First-principles data

At the PET-MAD-S 1.6 (machine-learned potential) level, cubic Y3InS [#221] shows a polycrystalline longitudinal sound velocity of 4.942 km/s, a S-wave velocity of the polycrystalline material of 2.711 km/s and a Debye temperature from elastic wave velocities of 298.0 K. At the GGA-PBEsol level, triclinic Sr4Au4In3Ag [#1] shows a polycrystalline longitudinal sound velocity of 2.928 km/s, a S-wave velocity of the polycrystalline material of 1.329 km/s and a Debye temperature from elastic wave velocities of 151.6 K.